Simulation summary

Calculations on the aqueous conversion of [Bi(H2O)8]³⁺ (square antiprismatic, singlet) to [Bi(H2O)7]³⁺ (capped trigonal prismatic, singlet) (any H2O consumed or released counted as liquid water) with PBE0-D3(BJ)/SMD//B3LYP-D4 with no outer waters (remark: not checked against measurements) yield a standard Gibbs energy change at 25 °C of 12.4 kJ/mol.

With LC-ωPBE-D3(BJ)/SMD//B3LYP-D4 with no outer waters, we obtain for the aqueous conversion of [VF(OH)(H2O)4]⁺ (octahedral, triplet) to [VF(OH)(H2O)3]⁺ (trigonal bipyramidal, triplet) (balanced by liquid water) (remark: not checked against measurements) a standard Gibbs energy change at 25 °C of 15.5 kJ/mol.

Calculations on the aqueous conversion of [NbF4(OH)(H2O)] (octahedral, singlet) to [NbF4(OH)(H2O)2] (pentagonal bipyramidal, singlet) (balanced by liquid water) with ωB97M-V/SMD//B3LYP-D4 with 12 explicit outer waters and a learned potential's vibrations (remark: not checked against measurements; unsure by about 10 kJ/mol; a species often fell apart among outer waters) yield a standard Gibbs energy change at 25 °C of 4.0 kJ/mol.

Calculations on the aqueous process yielding the trigonal-bipyramidal anion [ZrF<sub>2</sub>(OH)<sub>3</sub>]⁻ from the octahedral anion [ZrF<sub>2</sub>(OH)<sub>3</sub>(H<sub>2</sub>O)]⁻ (singlet reactant and product) (any H2O consumed or released counted as liquid water) with LC-ωPBE-D3(BJ)/SMD//B3LYP-D4 with no outer waters (remark: not checked against measurements) yield a standard Gibbs energy change at 25 °C of 0.7 kJ/mol.

With ωB97M-V/SMD//B3LYP-D4 with no outer waters, we obtain for the aqueous conversion of [Fe(C6H5N3)(H2O)5]²⁺ (octahedral, quintet, ligand bound by 1 ring N, protonated at ring N) to [Fe(C6H5N3)(H2O)4]²⁺ (trigonal bipyramidal, quintet, ligand bound by 1 ring N, protonated at ring N) (balanced by liquid water; ligand, in any protonation state: benzotriazole) (remark: not checked against measurements) a standard Gibbs energy change at 25 °C of 17.4 kJ/mol.

Calculations on the aqueous conversion of [Fe(OH)(H2O)5]⁺ (octahedral, quintet) to [Fe(OH)(H2O)4]⁺ (trigonal bipyramidal, quintet) (balanced by liquid water) with ωB97M-V/SMD//B3LYP-D4 with no outer waters (remark: not checked against measurements) yield a standard Gibbs energy change at 25 °C of 3.5 kJ/mol.

Calculations on the aqueous conversion of [B(H3SiO4)(OH)3]⁻ (tetrahedral, singlet, ligand bound by 1 O, protonated at O ×3) to [B(H2SiO4)(OH)2]⁻ (trigonal planar, singlet, ligand bound by 1 O, protonated at O ×2) (balanced by liquid water; ligand, in any protonation state: silicate) with LC-ωPBE-D3(BJ)/SMD//B3LYP-D4 with no outer waters (remark: not checked against measurements) yield a standard Gibbs energy change at 25 °C of 5.3 kJ/mol.

Calculations on the aqueous conversion of [TiOF3(OH)]²⁻ (square pyramidal, singlet) to [TiF3(OH)3]²⁻ (octahedral, singlet) (any H2O consumed or released counted as liquid water) with ωB97M-V/SMD//B3LYP-D4 with 12 explicit outer waters and a learned potential's vibrations (remark: not checked against measurements; unsure by about 10 kJ/mol) yield a standard Gibbs energy change at 25 °C of 22.0 kJ/mol.